According to RPBE, an O vacancy in the near-interface region of amorphous HfO₂ on a single WS₂ layer (6.1 Å into the amorphous HfO2 from interface 1, total charge 0, reaction: the O vacancy + H2 → 2 H on its cations) (remark: one path at one site in one model; the H2 is bound to the site; not checked against measurements) has an energy of the initial state relative to the neutral site alone and H2 in the gas of 0.63 eV, an energy of the transition state relative to the neutral site alone and H2 in the gas of 0.72 eV and an energy of the final state relative to the neutral site alone and H2 in the gas of -0.75 eV.

According to DFT (r2SCAN), Sn-doped polar orthorhombic HfO₂ (Pca2₁) with Sn on 6.25% of cation sites ((001) film, +2% biaxial strain, Hf₃₀Sn₂O₆₄ SQS cell, homogeneous polarization switching with polar and spacer layers interchanged) (remark: the same calculation in r2SCAN+rVV10 missed its lab check; real films switch at far lower fields) has an intrinsic coercive field from the path's steepest slope (forward) of 34.2 MV/cm and an intrinsic coercive field from the path's steepest slope (backward) of 27.3 MV/cm.

At the r²SCAN on HSE06 geometries level, the lanthanum-magnesium pair (La_Hf–Mg_Hf) in ordered Hf₀.₅Zr₀.₅O₂ in Pc, #7 (polar orthorhombic phase, Hf and Zr in alternate (001) planes, charge 0, spin 1/2, about C1 symmetry, nucleus: Zr with 7 O at 2.05 to 2.27 Å, 2.09 Å from the atom with the most spin) (remark: a lower, rearranged state exists) shows a quadrupole coupling eQVzz/h of ⁹¹Zr of 25.3 MHz and a net spin on the atom (in its Voronoi cell) of -0.013 electrons.

At the transition-state theory on HSE06-D3(BJ)//r²SCAN+rVV10 level, the reaction SiH2Cl2(g) + H* → SiH2Cl* + HCl(g) (exchange with a surface group; the molecule's Cl atom bonds to the surface group's H atom, and the rest of the molecule stays on the surface) at a surface In atom on hydrogen-covered InN(0001) (three out of four top-layer atoms carry H, 1.30 nm² simulation cell) (remark: not checked against measurements; other bonds change too; the products lie above the transition state) shows a log10 of the rate of crossing the barrier in s⁻¹ (from the gas at 1 Torr, per free site, 400 °C) of 1.8, a log10 of the rate of crossing the barrier in s⁻¹ (from the gas at 1 Torr, per free site, 550 °C) of 1.9 and a log10 of the rate of crossing the barrier in s⁻¹ (from the gas at 1 Torr, per free site, 700 °C) of 1.9.

According to DFT (PBEsol), barium and tungsten co-doped Hf₀.₅Zr₀.₅O₂, monoclinic P21/c polymorph, 3.12% and 3.12% of cation sites respectively (cell and ions relaxed to zero stress, single Hf₁₅Zr₁₅BaWO₆₄ SQS cell) has a mean static permittivity (at fixed strain) of 20.9, a lowest principal static permittivity (at fixed strain) of 17.0, a middle principal static permittivity (at fixed strain) of 21.9 and a highest principal static permittivity (at fixed strain) of 23.9.

At the r²SCAN+rVV10 level, the reaction S(g) → S(surface) on initially unpassivated niobium (110) surface with sulfur adsorbed to an areal density of 1.1 atoms/nm² (periodic surface cell, 0.92 nm² in area) (remark: this method missed its lab check) shows a mean reaction energy (from zero up to this coverage) of -6.85 eV.

According to r²SCAN+rVV10, the band of the N-H stretch of hydrogen-bonded NH2 bonded to Si (the higher in wavenumber of 2 such; one mode per cell) at the reacting site before the step N-H* + N-Hf(NH2)3* → (N)2Hf(NH2)2* + NH3 (earlier: HfCl4 binds at N-H and loses Cl as HCl, then NH3 replaces the grafted group's Cl with NH2, releasing HCl (three times)) on β-Si₃N₄(0001) with 6.0 NH₂/nm² and 6.0 NH/nm² (computational cell 1.5 nm² in area) (remark: such values missed their lab check in r2SCAN+rVV10) has a harmonic wavenumber of 3338 cm-1 and a harmonic wavenumber with D in place of H of 2426 cm-1.

According to PBEsol (partly with r²SCAN force constants) + T-matrix and Boltzmann transport, Cl on O's site in alpha-Ga2O3 in R-3c (charge +1, no free-carrier scattering, 1e20 defects/cm³, 300 K, relaxation-time approximation) (remark: the same calculation in r2SCAN missed its lab check on dopants that give free carriers; the defect's scattering is probably a little low) has a phonon frequency (below which 50% of the heat is carried) of 2.4 THz and a phonon mean free path (below which 50% of the heat is carried) of 63 nm.

At the PBEsol (partly with r²SCAN force constants) + T-matrix and Boltzmann transport level, a substitutional tellurium dopant in diamond-cubic germanium (charge state +1, 1 unpaired electron, free-carrier scattering neglected) (remark: the same calculation in r2SCAN missed its lab check on dopants that give free carriers; leaves out scattering by the defect's spin or reorientation; from a small supercell, whose images affect the defect strongly; the host's gap nearly or wholly closes in this functional) shows a threshold defect concentration (lowering the lattice thermal conductivity at 300 K by 10%) of 1.8e+19 cm⁻³ and a threshold defect concentration (lowering the lattice thermal conductivity at 300 K by 50%) of 3.2e+20 cm⁻³.

At the HSE06 ΔSCF on r²SCAN geometries level, an O atom (neighbours Ga at 1.78 Å (which has 4 O), Zn at 1.91 Å (5 O), Zn at 1.93 Å (3 O); 2.75 Å from the defect) at an O vacancy holding one H (charge -1; as H on metal; the missing O was bonded to 2 Ga and 1 Zn; nearest metals Ga at 1.5 Å, Ga at 1.7 Å, Zn at 2.3 Å, Ga at 3.2 Å and Ga at 3.3 Å) in a-InGaZnO (In:Ga:Zn = 1:3:2) (remark: not checked against measurements; a learned potential made the glass; metals trap two of the electrons, and in HSE06 such forms are almost never as stable as charge +1; without the cell's charged background, about 0.2 eV higher per unit of positive charge) shows a core-level O 1s binding-energy shift (relative to its element's mean in the defect-free film) of -0.51 eV.

At the r²SCAN molecular dynamics level, a recoiling Te atom in antimony telluride (tetradymite structure, primary knock-on with 6 Sb bonds, 140 atoms at 0 K, r2SCAN+rVV10 cell, initial momentum along [0.66 -1 0.34 -0.02], 48° from the nearest bonded neighbour, 0.9 Å impact parameter on the Te atom 4.2 Å ahead, recoil energy 15.7 eV, single run) shows a time of the highest potential energy of 253.5 fs, a distance of the struck atom from its site (at the highest potential energy) of 3.18 Å, a closest Sb-Sb approach in the cell of 2.76 Å, a closest Sb-Te approach in the cell of 2.43 Å and a closest Te-Te approach in the cell of 2.26 Å.

At the r²SCAN+rVV10 level, the etch step (*O)3SiF + HF(g) + H2O(g) → (*O)2SiF2 + *OH + H2O(g) (HF breaking the Si-O back bond, with H2O as the proton's relay) on α-cristobalite SiO2(101) with 4.9 NH2 per nm² (1.63 nm² cell) (remark: this method missed its lab check on barriers; a proton is already shared or passed in the adsorbed state; other bonds change too; the surface is metastable, as it has a lower form) shows an activation barrier (from the adsorbed state) of 1.36 eV.

According to r²SCAN with a full core hole, an O atom (neighbours Ga at 1.90 Å (which has 4 O), Ga at 1.90 Å (4 O), Zn at 2.00 Å (4 O), Zn at 2.15 Å (4 O)) in amorphous In-Ga-Zn oxide (In:Ga:Zn = 2:3:1) (defect-free, quenched sample 8, 1 eV broadening, energy scale calibrated to ZnO's measured peak) (remark: such values missed their lab check; a learned potential made the glass) has an onset of the O K-edge absorption (where the cross-section reaches 0.25 Mb) of 533.15 eV, a centroid of the O K-edge absorption (over 528 to 548 eV) of 538.66 eV, a peak energy of the O K-edge absorption (1st of 2 peaks) of 535.4 eV and a peak energy of the O K-edge absorption (2nd of 2 peaks) of 540.9 eV.

According to ωB97M-V/SMD//B3LYP-D4, the Zr-O bond cleavage of the Zr silicate cluster model ZrF₃-OSi(OH)₃ by acid hydrolysis with H₃O⁺ in water (hydrolysis in 1 M etchant with 3 extra explicit solvent waters) (remark: this method missed its lab check; B3LYP-D4 and ωB97M-V disagree, so the saddle may be misplaced; the metal has fewer neighbors than in many solids, so may react far more easily than its film; the metal may hold too few waters; ωB97M-V's barriers on metals are below measured ones; forms with a further bridge, which can be much lower, were left out) has a Gibbs energy barrier at 25 °C (largest rise from the reactants or any minimum reached first) of 4.6 kJ/mol and a log10 of the Eyring rate per bond in s⁻¹ (25 °C, 1 mol/L of etchant) of 12.0.

According to DFT (r2SCAN), an O atom (bonded to 1 In and 3 Ga; 3.09 Å from the defect) at an O vacancy (charge +2; the missing O was bonded to 2 In and 1 Ga; nearest metals Ga at 2.0 Å, In at 2.1 Å, In at 2.5 Å, In at 3.0 Å and In at 3.2 Å) in amorphous indium-gallium oxide (1:2 In:Ga) (remark: such values missed their lab check; a learned potential made the glass) has a quadrupole coupling C_Q of ¹⁷O of -3.30 MHz and a field-gradient asymmetry η of 0.60.

At the hybrid DFT (HSE06) level, the magnesium-hydrogen pair (Mg_Al–Hᵢ) in wurtzite aluminum nitride (total magnetic moment 0 μB for q = 0 and 1 μB for q = -1, metastable configuration at q = -1) (remark: one charge is never the lowest (negative U); such values missed their lab check) shows a relaxation energy (charge 0, from the geometry of charge -1) of 3.77 eV.